Calculated properties

HSE predicts that a neutral Sr interstitial in SrRuAlO6 (space group P312) (27-atom cell) has a calculated gap between filled and empty levels of 0.493 eV, a net spin moment of the cell of 5 μB and a largest spin moment on one atom of 1.075 μB.
HISS gives a neutral missing La atom (7-fold site) in La3SbO7 (space group Cmcm) (44-atom supercell) a calculated gap between filled and empty levels of 2.941 eV, a net spin moment of the cell of 3 μB and a largest spin moment on one atom of 0.911 μB.
DD-r2SCANH predicts that a neutral Ba vacancy in Ba2Zr3O8 (space group C2/m) (26-atom cell) has a calculated gap between filled and empty levels of 3.276 eV, a net spin moment of the cell of 2 μB and a largest spin moment on one atom of 0.875 μB.
r²SCAN predicts that substitutional Pd on the Ge site in α-cristobalite germanium(IV) oxide (1 of 8 replaced) has a calculated gap between filled and empty levels of 0.732 eV.
MS0 gives neutral antisite Sb on the S sublattice (6-fold site) in InSbSTe2 (space group P1) (30-atom supercell) a calculated gap between filled and empty levels of 0.000 eV.
HSE predicts that a neutral P-on-Ga antisite (site 2 of 4) in Ga4Al4P5As3 (space group Pmm2) (32-atom cell) has a calculated gap between filled and empty levels of 0.000 eV and a largest spin moment on one atom of 0.000 μB.
HSE12s gives substitutional Ge on the P site (4-fold site) in Cd4CsP3 (space group P4/mmm) (1 of 12 replaced) a calculated gap between filled and empty levels of 0.000 eV and a largest spin moment on one atom of 0.245 μB.
HSE predicts that a neutral H interstitial in VZrO4 (space group P2/c) (24-atom supercell) has a calculated gap between filled and empty levels of 1.752 eV, a net spin moment of the cell of 5 μB and a largest spin moment on one atom of 1.815 μB.
HSEsol gives a neutral missing Ra atom in In2RaP2 (space group P6_3/mmc) (30-atom supercell) (remark: doubtful: the moment doesn't fit the electron count, so bands are partly filled on this k-mesh) a calculated gap between filled and empty levels of 0.000 eV, a net spin moment of the cell of 1.5 μB and a largest spin moment on one atom of 0.047 μB.
r²SCAN predicts that a neutral Te-on-Pb antisite in PbCdSn2Te4 (space group P2/m) (32-atom cell) has a calculated gap between filled and empty levels of 0.000 eV.
N12 predicts that a neutral As vacancy in Ga4AsSb3 (space group P-4m2) (32-atom cell) has a calculated gap between filled and empty levels of 0.000 eV.
GGA-PBEsol predicts that substitutional Cu on the Ta site in M-yttrium orthotantalate (Cu doping level: 25%) (remark: doubtful: the cells may differ in a second way, such as a distortion that only some of them made, so their differences needn't come from the stated change) has a calculated gap between filled and empty levels of 0.055 eV.
r2SCAN+SOC gives Hg2Ge2P3As (space group C2) a calculated gap between filled and empty levels of 0.086 eV.
DD-RSH-CAM predicts that substitutional Cd on the vanadium site in V2MgO5 (space group Cmcm) (Cd doping level: 12.5%) has a calculated gap between filled and empty levels of 3.762 eV, a net spin moment of the cell of 5 μB and a largest spin moment on one atom of 0.825 μB.
rVV10 predicts that substitutional In on the Sn site in SnGe2Si9 (space group Cm) (1 of 4 replaced) has a calculated gap between filled and empty levels of 0.000 eV.
DFT-LDA gives a neutral missing Cd atom (site 3 of 3) in Hg3Cd3SeTe5 (space group P1) (24-atom supercell) a calculated gap between filled and empty levels of 0.000 eV.
DD-RSH-CAM predicts that substitutional Li on the Si site (site 2 of 2) in moganite (silicon(IV) oxide) (1 of 18 replaced) has a calculated gap between filled and empty levels of 4.484 eV, a net spin moment of the cell of 3 μB and a largest spin moment on one atom of 0.769 μB.
BLYP gives Zn2HgCdTe4 (space group R3m) a calculated gap between filled and empty levels of 0.153 eV.
r²SCAN gives substitutional Hf on the Pb site in pyrite-type plumbic oxide (space group Pa-3) (1 of 8 replaced) a calculated gap between filled and empty levels of 0.065 eV.
GGA-PBEsol predicts that Sn substituting for Si in Mg2Si (space group Fm-3m) (1 in 16) has a calculated gap between filled and empty levels of 0.049 eV.
vdW-DF2 gives a neutral Cu interstitial in GaBAs2 (space group Fmm2) (32-atom supercell) a calculated gap between filled and empty levels of 0.000 eV.
BLYP gives a neutral missing Pb atom (site 1 of 2) in Ti3Pb2SrO9 (space group Pm) (30-atom supercell) a calculated gap between filled and empty levels of 0.912 eV.
GGA-PBEsol predicts that a neutral missing Nb atom (site 1 of 5) in ordered NbAs0.125P0.875 (space group P1) (32-atom supercell) has a calculated gap between filled and empty levels of 0.000 eV.
r²SCAN gives substitutional Ru on the Cu site in stannite-type copper zinc tin selenide (1 of 8 replaced) a calculated gap between filled and empty levels of 0.000 eV.